Simulation summary

Within r²SCAN, tetragonal (P42/nmc) ZrO2 with Sn on 3.12% of the cation sites and uncompensated vacancies on 1.56% of the O sites (stress-free, one quasi-random Zr31SnO63 cell) (remark: not checked against measurements) is found to have a calculated band gap (counting any defect levels) of 3.20 eV.
Mg/Mo co-substituted wurtzite AlN with cation-site fractions of 6.25% Mg and 2.08% Mo (fully relaxed Al44Mg3MoN48 supercell, one special quasi-random structure) was studied in HSE (remark: this method missed its lab check), where its calculated band gap (counting any defect levels) equals 2.50 eV.
ML SnTe (structure type: SnS) (-2% zigzag strain, transverse lattice parameter fixed, optimized from a polar starting geometry) was studied in GGA-PBEsol (remark: not checked against measurements; it has no polar well), where its calculated band gap equals 0.32 eV.
the (010) 180° domain wall in orthorhombic Pca21 HfO2 (with the tetragonal pattern kept and the polar layers in register) was studied in HSE06 on r²SCAN+rVV10 geometries (remark: not checked against measurements), where its calculated band gap (of a single domain, on the supercell's k-mesh) equals 6.12 eV, its calculated band gap (with the walls, on the supercell's k-mesh) equals 6.01 eV, its valence band edge relative to a single domain's equals 0.13 eV and its conduction band edge relative to a single domain's equals 0.03 eV.
calcium and silicon co-doped zinc blende AlN, 4.17 at.% Ca and 4.17 at.% Si on the cation sublattice (fully relaxed Al44Ca2Si2N48 supercell, one special quasi-random structure) was studied in HSE06 on r²SCAN+rVV10 geometries (remark: this method missed its lab check), where its calculated band gap (counting any defect levels) equals 3.28 eV.
Within HSE06 on r²SCAN+rVV10 geometries, hexagonal wurtzite AlN with a cation-site Mg fraction of 8.33% and an anion-site O fraction of 8.33% (unstressed, one Al44Mg4N44O4 SQS, +P to −P along the lowest unconstrained path located, 48 f.u. switched) is found to have a calculated band gap (at the transition state) of 4.85 eV.
wurtzite AlN with Sr on 12.5% of the cation sites and Si on 12.5% of the cation sites (stress-free, one quasi-random Al36Sr6Si6N48 cell) was studied in HSE (remark: this method missed its lab check), where its calculated band gap (counting any defect levels) equals 3.23 eV.
Ga0.75Sc0.25N, layered hexagonal, buckling suppressed by constraint, La dopant on 4.17% of cation sites (fully relaxed Ga34Sc12La2N48 supercell, one special quasi-random structure) was studied in LDA (remark: the same calculation in HSE06 missed its lab check), where its calculated band gap (counting any defect levels) equals 1.52 eV.
Within DD-PBE0 on r²SCAN+rVV10 geometries, rutile TiO2 with 1 Y for Ti and 1 interstitial H in 8 formula units (lowest arrangement found, stress-free, space group P1) (remark: not checked against measurements) is found to have a calculated band gap of 3.63 eV.
Ti-doped tetragonal ZrO2 (P42/nmc) with 6.25% of the cation sites substituted (in-plane lattice fixed to the polar phase's (001) plane at +1% biaxial strain, most stable orientation of this phase, one Zr30Ti2O64 special quasirandom structure) was studied in HSE06 on r²SCAN+rVV10 geometries (remark: not checked against measurements; the tetragonal cell is distorted, and is tetragonal only on average), where its calculated band gap (counting any defect levels) equals 5.21 eV.
wurtzite GaN with Sc on 50% of the cation sites ((0001) film at -2% biaxial strain, one quasi-random Ga24Sc24N48 cell) was studied in r²SCAN+rVV10 (remark: the same calculation in HSE06 missed its lab check), where its calculated band gap (counting any defect levels) equals 3.33 eV.
monoclinic P21/c Hf0.5Zr0.5O2 doped with 3.12% C on the cation sites (fully relaxed Zr16Hf15CO64 supercell, one special quasi-random structure) was studied in r²SCAN+rVV10 (remark: not checked against measurements), where its calculated band gap (counting any defect levels) equals 4.23 eV.
Within HSE06 on r²SCAN+rVV10 geometries, polar orthorhombic (Pca21) Hf0.5Zr0.5O2 with La on 6.25% of the cation sites and compensating vacancies on 1.56% of the O sites ((111) film at +2% biaxial strain, one quasi-random Hf15Zr15La2O63 cell, uniform polarization reversal with oxygen crossing the cation planes, through Pbcm) is found to have a calculated band gap (at the transition state) of 5.10 eV.
Within r²SCAN+rVV10, a bilayer of α-In2Se3 (fourfold side down) on α-In2Se3 (fourfold side up) in AcBbA BcCaB stacking (at -1% biaxial strain, sites lettered from the bottom, anions in capitals) (remark: not checked against measurements; a layer's own planes slip at some shifts, so it may keep its form only by symmetry) is found to have a calculated band gap of 0.95 eV.
wurtzite-type Al0.75Sc0.25N with charge-balanced vacancy concentrations of 4.17% on the cation sublattice and 4.17% on the N sublattice (unstressed, one Al34Sc12N46 SQS, +P to −P along the lowest unconstrained path located, 48 f.u. switched) was studied in HSE06 on r²SCAN+rVV10 geometries, where its calculated band gap (at the transition state) equals 2.81 eV.
Within HSE06 on r²SCAN+rVV10 geometries, perovskite-type SrTiO3 (epitaxial (111) film at +0.5% misfit strain, monoclinic Cc) (remark: not checked against measurements; its symmetry isn't settled) is found to have a calculated band gap of 3.51 eV.
a coherent rutile TiO2/SnO2 multilayer with periodic (101) stacking (Pc phase at zero stress, repeating sequence of 1 and 1 cation layers) was studied in HSE06 on r²SCAN+rVV10 geometries (remark: not checked against measurements), where its calculated band gap equals 3.62 eV.
polar orthorhombic HfO2 (space group 29) with cation-site Ba at 3.12% and compensating O vacancies on 1.56% of the O sublattice ((111) film, in-plane biaxial strain +2%, a single quasi-random Hf31BaO63 configuration) was studied in GGA-PBEsol (remark: not checked against measurements), where its calculated band gap (counting any defect levels) equals 3.96 eV.
hexagonal wurtzite AlN with a cation-site Ti fraction of 4.17% and an anion-site C fraction of 4.17% (zero stress, one Al46Ti2C2N46 SQS supercell, coherent switching path through the planar layered-hexagonal structure) was studied in HSE06 on r²SCAN+rVV10 geometries, where its calculated band gap (at the transition state) equals 3.34 eV.
Within HSE, erbium-doped tetragonal Hf0.5Zr0.5O2 (space group P42/nmc) with Er on 12.5% of its cation sites and compensating vacancies on 3.12% of its O sites (fully relaxed Hf14Zr14Er4O62 supercell, one special quasi-random structure) (remark: not checked against measurements; the tetragonal cell is distorted, and is tetragonal only on average; 4f levels left out) is found to have a calculated band gap (counting any defect levels) of 5.69 eV.
Within r²SCAN, monoclinic (P21/c) ZrO2 with Ce on 6.25% of the cation sites, with the dopants filling adjacent cation planes in turn, normal to the polar phase's c axis (stress-free, Zr30Ce2O64 cell) (remark: not checked against measurements) is found to have a calculated band gap (counting any defect levels) of 2.41 eV.
Within GGA-PBEsol, Gd-substituted Pbca ZrO2 (antipolar orthorhombic), Gd/(all cations) = 6.25%, compensating O vacancy site fraction = 1.56% (in-plane lattice fixed to the polar phase's (001) plane at +2% biaxial strain, most stable orientation of this phase, one Zr30Gd2O63 special quasirandom structure) (remark: not checked against measurements; 4f levels left out) is found to have a calculated band gap (counting any defect levels) of 3.46 eV.
wz-GaN ((0001) thin film under 0% biaxial strain) was studied in G0W0@r²SCAN on r²SCAN+rVV10 geometries (remark: the same calculation in HSE06 missed its lab check), where its calculated band gap equals 3.60 eV.
RP-phase Sr3Hf2O7 ((001) film at 0% biaxial strain, space group Cmc21) was studied in r²SCAN+rVV10 (remark: not checked against measurements), where its calculated band gap equals 4.80 eV.